Compound  Case  Theory  Remark  Result
Mo(110) slab with a p(2×1) array of O adatoms in threefold-coordinated hollows (½ monolayer)  surface Mo atom (bonded to 2 O and 10 Mo, and to O of the adsorbate; 1.1 Å below the adsorbate-free surface's top heavy atom) beside intact adsorbed acetylacetone (enol), surface concentration Γ = 0.89 nm⁻²  r2SCAN ΔSCF on r2SCAN+rVV10 geometries  its lab check passed, but had no case like this; at best metastable, as a reacted form is lower  Fermi-referenced Mo 3d5/2 XPS binding energy calibrated to a single measured peak 228.40 eV; Mo 3d5/2 relative binding energy (substrate line set to zero) 0.51 eV; Mo 3d5/2 XPS shift due to initial-state effects, measured from the substrate's own peak 0.59 eV; final-state (screening) contribution to the Mo 3d5/2 binding energy shift from the substrate line -0.08 eV
adsorbate-free Co(0001)  Mo atom (bonded to 2 O and 2 Cl, and to Co of the surface) of intact adsorbed MoO2Cl2, surface concentration Γ = 1.19 nm⁻²  RPBE ΔSCF on r2SCAN+rVV10 geometries  its lab check passed, but had no case like this; partly dissociated, with a bond stretched by over 18%; its calibration, in a metal, may not carry over; at best metastable, as a reacted form is lower; about the mean of a spin-split line; less sure for a transition metal in a compound  Fermi-referenced Mo 3d5/2 XPS binding energy calibrated to a single measured peak 229.20 eV